Calculated properties

| crystal | symmetry | case | functional | result |
|---|---|---|---|---|
| wurtzite cadmium selenide | #186 | B at an interstitial site | DFT-HSE06 | shortest B–Se separation, defect charge +3 1.97 Å; shortest B–Se separation, defect charge +1 2.09 Å |
| 2H-MoSe2 | P63/mmc | B on Mo's site | DD-RSH-CAM | shortest B–Se separation, defect charge -2 2.02 Å; B dopant offset from the lattice site at q = -2 0.87 Å |